Computed values

formula	symmetry	theory	result
Li2Co(CO3)2	P21/c	r²SCAN+U shifted to the HSE06 gap	static refractive index n(0) 1.53; electronic contribution to the dielectric constant 2.34; refractive index at 589 nm 1.55; optical birefringence (λ → ∞) 0.077; refractive-index anisotropy at 589 nm 0.080; Abbe number Vd 52
KTlMgF₄	#107	r²SCAN shifted to the HSE06 gap	static refractive index n(0) 1.64; electronic contribution to the dielectric constant 2.70; refractive index at 589 nm 1.67; optical birefringence (λ → ∞) 0.029; refractive-index anisotropy at 589 nm 0.036; Abbe number Vd 34
Sr₃Sc₂(SeO₃)₆	#167	r²SCAN shifted to the HSE06 gap	static refractive index n(0) 1.80; electronic contribution to the dielectric constant 3.22; refractive index at 589 nm 1.82; optical birefringence (λ → ∞) 0.109; refractive-index anisotropy at 589 nm 0.117; Abbe number Vd 39
Sr2IrTaO6	Fm-3m	r²SCAN shifted to the HSE06 gap	static refractive index n(0) 2.23; electronic contribution to the dielectric constant 4.97; refractive index at 589 nm 2.31; Abbe number Vd 22; lowest photon energy with direct absorption coefficient α_dir ≥ 1 μm⁻¹ 4.29 eV; calculated energy difference ΔE (absorption onset minus band gap) 0.81 eV
Sr₃BiP	#14	r²SCAN shifted to the HSE06 gap+SOC	static refractive index n(0) 3.07; electronic contribution to the dielectric constant 9.40; refractive index at 589 nm 3.29; optical birefringence (λ → ∞) 0.073; refractive-index anisotropy at 589 nm 0.492; lowest photon energy with direct absorption coefficient α_dir ≥ 1 μm⁻¹ 1.06 eV
Rb₂YPuO₆	#225	r²SCAN shifted to the HSE06 gap	static refractive index n(0) 2.15; electronic contribution to the dielectric constant 4.64; refractive index at 589 nm 2.30; Abbe number Vd 8.5; lowest photon energy with direct absorption coefficient α_dir ≥ 1 μm⁻¹ 3.11 eV; calculated energy difference ΔE (absorption onset minus band gap) 0.03 eV
Rb₃CaCd₂F₉	#164	r²SCAN shifted to the HSE06 gap	static refractive index n(0) 1.48; electronic contribution to the dielectric constant 2.18; refractive index at 589 nm 1.48; optical birefringence (λ → ∞) 0.000; refractive-index anisotropy at 589 nm 0.000; Abbe number Vd 84
Rb₂In₂Sb₂O	#12	r²SCAN+rVV10 shifted to the HSE06 gap	static refractive index n(0) 2.86; electronic contribution to the dielectric constant 8.15; refractive index at 589 nm 3.62; optical birefringence (λ → ∞) 0.596; refractive-index anisotropy at 589 nm 1.515; lowest photon energy with direct absorption coefficient α_dir ≥ 1 μm⁻¹ 1.48 eV
FeAlO₂Cl₂	#25	r²SCAN+U+rVV10 shifted to the HSE06 gap	static refractive index n(0) 1.94; electronic contribution to the dielectric constant 3.78; refractive index at 589 nm 2.02; optical birefringence (λ → ∞) 0.096; refractive-index anisotropy at 589 nm 0.096; Abbe number Vd 16
C2H7N7O	P21/c	r²SCAN+rVV10 shifted to the HSE06 gap	static refractive index n(0) 1.69; electronic contribution to the dielectric constant 2.84; refractive index at 589 nm 1.71; optical birefringence (λ → ∞) 0.273; refractive-index anisotropy at 589 nm 0.291; Abbe number Vd 42
ScCrO₂Cl₂	#25	r²SCAN+U+rVV10 shifted to the HSE06 gap	static refractive index n(0) 1.94; electronic contribution to the dielectric constant 3.75; refractive index at 589 nm 1.99; optical birefringence (λ → ∞) 0.098; refractive-index anisotropy at 589 nm 0.103; Abbe number Vd 26
KPdPaSe3	Cmcm	r²SCAN+rVV10 shifted to the HSE06 gap	static refractive index n(0) 2.87; electronic contribution to the dielectric constant 8.23; refractive index at 589 nm 4.00; optical birefringence (λ → ∞) 0.630; refractive-index anisotropy at 589 nm 2.397; lowest photon energy with direct absorption coefficient α_dir ≥ 1 μm⁻¹ 1.74 eV
SrGa2Cl8	P2/c	r²SCAN+rVV10 shifted to the HSE06 gap	static refractive index n(0) 1.71; electronic contribution to the dielectric constant 2.92; refractive index at 589 nm 1.73; optical birefringence (λ → ∞) 0.025; refractive-index anisotropy at 589 nm 0.027; Abbe number Vd 44
BaPuF₆	#225	r²SCAN shifted to the HSE06 gap	static refractive index n(0) 1.36; electronic contribution to the dielectric constant 1.85; refractive index at 589 nm 1.37; Abbe number Vd 78; lowest photon energy with direct absorption coefficient α_dir ≥ 1 μm⁻¹ 7.72 eV; calculated energy difference ΔE (absorption onset minus band gap) 3.62 eV
SrCe(AsO₄)₂	#82	r²SCAN shifted to the HSE06 gap	static refractive index n(0) 2.07; electronic contribution to the dielectric constant 4.27; refractive index at 589 nm 2.22; optical birefringence (λ → ∞) 0.002; refractive-index anisotropy at 589 nm 0.011; Abbe number Vd 5.8
Be2PH	Pm	r²SCAN shifted to the HSE06 gap	static refractive index n(0) 2.62; electronic contribution to the dielectric constant 6.89; refractive index at 589 nm 2.77; optical birefringence (λ → ∞) 0.325; refractive-index anisotropy at 589 nm 0.394; Abbe number Vd 15
Cd₃TeS₂	#43	r²SCAN+rVV10 shifted to the HSE06 gap	static refractive index n(0) 2.46; electronic contribution to the dielectric constant 6.06; refractive index at 589 nm 2.71; optical birefringence (λ → ∞) 0.006; refractive-index anisotropy at 589 nm 0.034; lowest photon energy with direct absorption coefficient α_dir ≥ 1 μm⁻¹ 1.77 eV
YInV₂O₈	#119	r²SCAN shifted to the HSE06 gap	static refractive index n(0) 2.08; electronic contribution to the dielectric constant 4.34; refractive index at 589 nm 2.14; optical birefringence (λ → ∞) 0.159; refractive-index anisotropy at 589 nm 0.173; Abbe number Vd 25
V3O5F	Pmn21	r²SCAN+U shifted to the HSE06 gap	static refractive index n(0) 2.90; electronic contribution to the dielectric constant 8.41; refractive index at 589 nm 2.62; optical birefringence (λ → ∞) 0.314; refractive-index anisotropy at 589 nm 1.559; lowest photon energy with direct absorption coefficient α_dir ≥ 1 μm⁻¹ 1.51 eV
NdPS4	I41/acd	r²SCAN shifted to the HSE06 gap	static refractive index n(0) 2.33; electronic contribution to the dielectric constant 5.42; refractive index at 589 nm 2.43; optical birefringence (λ → ∞) 0.039; refractive-index anisotropy at 589 nm 0.045; Abbe number Vd 16
C₂₈H₁₄Cl₂N₄	#2	r²SCAN+rVV10 shifted to the HSE06 gap	static refractive index n(0) 3.17; electronic contribution to the dielectric constant 10.0; optical birefringence (λ → ∞) 2.087; refractive-index anisotropy at 589 nm 4.672; lowest photon energy with direct absorption coefficient α_dir ≥ 1 μm⁻¹ 0.39 eV; calculated energy difference ΔE (absorption onset minus band gap) 0.01 eV
La₂Ti₃O₉	#4	r²SCAN shifted to the HSE06 gap	static refractive index n(0) 2.03; electronic contribution to the dielectric constant 4.13; refractive index at 589 nm 2.08; optical birefringence (λ → ∞) 0.089; refractive-index anisotropy at 589 nm 0.097; Abbe number Vd 31
Tl₃Tb₂SbSe₆	#12	r²SCAN+rVV10 shifted to the HSE06 gap	static refractive index n(0) 3.19; electronic contribution to the dielectric constant 10.2; refractive index at 589 nm 4.08; optical birefringence (λ → ∞) 0.056; refractive-index anisotropy at 589 nm 0.370; lowest photon energy with direct absorption coefficient α_dir ≥ 1 μm⁻¹ 1.80 eV
BeBr2	Ibam	r²SCAN+rVV10 shifted to the HSE06 gap	static refractive index n(0) 1.79; electronic contribution to the dielectric constant 3.20; refractive index at 589 nm 1.81; optical birefringence (λ → ∞) 0.056; refractive-index anisotropy at 589 nm 0.059; Abbe number Vd 43
BaCaSe₂	#194	r²SCAN+rVV10 shifted to the HSE06 gap	static refractive index n(0) 2.25; electronic contribution to the dielectric constant 5.04; refractive index at 589 nm 2.37; optical birefringence (λ → ∞) 0.059; refractive-index anisotropy at 589 nm 0.093; Abbe number Vd 13
HgVTeO₆	#15	r²SCAN shifted to the HSE06 gap	static refractive index n(0) 2.07; electronic contribution to the dielectric constant 4.31; refractive index at 589 nm 2.14; optical birefringence (λ → ∞) 0.205; refractive-index anisotropy at 589 nm 0.247; Abbe number Vd 19
Fr₃GaF₆	#225	r²SCAN shifted to the HSE06 gap	static refractive index n(0) 1.55; electronic contribution to the dielectric constant 2.40; refractive index at 589 nm 1.56; Abbe number Vd 81; lowest photon energy with direct absorption coefficient α_dir ≥ 1 μm⁻¹ 7.92 eV; calculated energy difference ΔE (absorption onset minus band gap) 0.62 eV
KLiBeS2	I-4m2	r²SCAN shifted to the HSE06 gap	static refractive index n(0) 2.01; electronic contribution to the dielectric constant 4.03; refractive index at 589 nm 2.06; optical birefringence (λ → ∞) 0.036; refractive-index anisotropy at 589 nm 0.041; Abbe number Vd 27
Cu₄MnSi₂S₇	#5	r²SCAN shifted to the HSE06 gap	static refractive index n(0) 2.56; electronic contribution to the dielectric constant 6.54; refractive index at 589 nm 2.73; optical birefringence (λ → ∞) 0.027; refractive-index anisotropy at 589 nm 0.052; lowest photon energy with direct absorption coefficient α_dir ≥ 1 μm⁻¹ 2.73 eV
C₁₉H₁₂INO	#4	r²SCAN+rVV10 shifted to the HSE06 gap	static refractive index n(0) 1.95; electronic contribution to the dielectric constant 3.81; refractive index at 589 nm 2.06; optical birefringence (λ → ∞) 0.047; refractive-index anisotropy at 589 nm 0.058; Abbe number Vd 10
Li₅MnN₄	#59	r²SCAN shifted to the HSE06 gap	static refractive index n(0) 2.52; electronic contribution to the dielectric constant 6.34; refractive index at 589 nm 3.01; optical birefringence (λ → ∞) 0.154; refractive-index anisotropy at 589 nm 0.067; lowest photon energy with direct absorption coefficient α_dir ≥ 1 μm⁻¹ 2.15 eV
PbAlSbO₆	#163	r²SCAN shifted to the HSE06 gap	static refractive index n(0) 2.12; electronic contribution to the dielectric constant 4.50; refractive index at 589 nm 2.28; optical birefringence (λ → ∞) 0.000; refractive-index anisotropy at 589 nm 0.149; lowest photon energy with direct absorption coefficient α_dir ≥ 1 μm⁻¹ 2.06 eV